DFT results

Task: estimate the r2SCAN+rVV10 result for the reaction B2H6(g) → BH3* + BH3(g) (dissociative adsorption; one BH3 stays on the Ge rest atom) at an adatom and the nearest rest atom (bare Ge and bare Ge) on clean Ge(111)-2×2 with adatoms (1.66 nm² cell) (remark: the saddle covers only part of the step).
Answer: TS distance between the B and Ge atoms that become bonded 2.43 Å, d(B–B) at the TS (bond cleaved) 1.89 Å, TS bond length of the shorter of the two B–H bonds that are cleaved 1.31 Å, TS bond length of the longer of the two B–H bonds that are cleaved 1.69 Å and lower bound on ν‡ (imaginary mode, absolute value) 316 cm⁻¹